Simulation summary

Formula, Symmetry, Functional, Closest Mo–Cl contact distance [angstrom], Closest Br–Cl contact distance [angstrom], Closest Cs–Cl contact distance [angstrom]
Cs2MoBrCl6, P-1, r2SCAN+U+rVV10, 2.36, 2.96, 3.51